Within r2SCAN molecular dynamics, the recoil ejection of N from the surface of bare TiN(100) slab (9.635 eV primary knock-on atom N in the topmost position, 5 N–Ti bonds to the slab, directed along the normal toward vacuum, 0.71 nm² cell, 0 K, one simulation) is found to have a normal component of the N kinetic energy after 62.61 fs of 0.56 eV.